r²SCAN+rVV10 gives the (01-1) face of Cs8As2Se9 in P-1 a semilocal ionisation energy of 3.74 eV and a semilocal electron affinity of 2.11 eV.

r²SCAN+rVV10 predicts that niobium tetratelluride in P4/mcc has a bulk modulus of 42 GPa.

HSE06 gives Al2GeS in I-42d a calculated least direct gap of 2.13 eV, a calculated band gap with spin-orbit coupling of 1.76 eV, a density of 3.00 g/cm³ and an energy above competing phases of 47 meV/atom.

r2SCAN gives Ni4AgO8 in I4/m a volume of 9.6 Å³ per atom.

HSE06 gives thallium niobate in R3m a calculated least direct gap of 2.47 eV.

PBEsol gives the (131) face of Cu2NiCeLa in Cmcm a work function of 3.24 eV.

r2SCAN predicts that Ni2Fe3Sb4 in P42/m has an energy of formation of -0.01 eV per atom.

HSE06 gives TiV2MoO10 in Pc a calculated band gap of 3.27 eV.